CuGe₄Pd₃Sr₂ (P-4m2)
functional: r²SCAN
reflectance (λ = 450 nm): 43 %
reflectance (λ = 550 nm): 66 %
reflectance (λ = 633 nm): 70 %
reflectance (λ = 650 nm): 71 %